Simulation summary

- substrate-free film with 5 layers of cations cut parallel to (010) from a theta-phase Al₂O₃ crystal (C2/m), indexed on a 11.8 × 2.9 × 5.6 Å cell, bare: LDA on r2SCAN+rVV10 geometries (remark: not checked against measurements) energy of the crystal that it was cut from relative to the bulk α (corundum, R-3c) phase 127.8 meV per cation